Simulation summary

Calculations on SiC (space group F-43m, cubic) (under a constant hydrostatic pressure of 4 GPa, in tension along [100], other stresses relaxed, stress and strain counted from the hydrostatic state) with r²SCAN yield a separation of the silicon–carbon neighbours most extended by the load at 0% applied tensile strain of 1.875 Å, a separation of the silicon–carbon neighbours most extended by the load at 1% applied tensile strain of 1.878 Å, a separation of the silicon–carbon neighbours most extended by the load at 2.5% applied tensile strain of 1.883 Å, a separation of the silicon–carbon neighbours most extended by the load at 5% applied tensile strain of 1.893 Å, a separation of the silicon–carbon neighbours most extended by the load at 7.5% applied tensile strain of 1.904 Å and a separation of the silicon–carbon neighbours most extended by the load at 10% applied tensile strain of 1.917 Å.
Calculations on an O atom (bonded to 1 In, 1 Ga and 1 Zn; 2.46 Å from the defect) at an O vacancy with one H 2.3 Å away (charge -1; as H on metal; the missing O was bonded to 2 In and 2 Zn; the metals nearest to the vacant site are Zn at 1.6 Å, In at 1.8 Å, Zn at 1.9 Å, In at 2.3 Å and Ga at 3.4 Å) in a-InGaZnO$_4$ model prepared by cooling at 270 K/ps with r²SCAN (remark: not checked against measurements; a learned potential made the glass; it may ionize in a larger cell; metals trap two of the electrons, and in HSE06 such forms are almost never as stable as charge +1; without the cell's charged background, about 0.2 eV higher per unit of positive charge; with the core hole its sign may differ) yield an O 1s XPS binding energy shift (initial-state approximation) referenced to the mean of all O sites in the defect-free film of -0.66 eV and an O 1s binding energy shift in the initial-state approximation, relative to the same atom without the defect of -0.49 eV.
Calculations on a single Cu adatom on the Al_0.75Co_0.25 top layer of Al(111) with RPBE (remark: the same calculation in r2SCAN+rVV10 missed its lab check on metal adatoms; the adatom is partly embedded, or the surface buckles under it; the clean slab's structure differs between functionals; the added element's arrangement is assumed) yield an adatom adsorption energy E$_{ads}$ (gas-phase atom as zero, negative if bound) of -3.911 eV.
Calculations on the reaction Rh(hfac)(CO)2(g) + 3 O3(g) + 9/2 H2(g) → Rh(s) + CF3CHO(g) + CO2(g) + 3 CO(g) + 3 O2(g) + CH4(g) + H2O(g) + 3 HF(g) (hfac: hexafluoroacetylacetonate) with RPBE//rev-vdW-DF2 (remark: this method missed its lab check, putting depositions too far uphill) yield a reaction energy (electronic) of -11.57 eV, a Gibbs free energy of reaction at 200 °C and 1 bar partial pressure of each gas of -14.89 eV, a Gibbs free energy of reaction at 300 °C and 1 bar partial pressure of each gas of -15.67 eV and a Gibbs free energy of reaction at 400 °C and 1 bar partial pressure of each gas of -16.43 eV.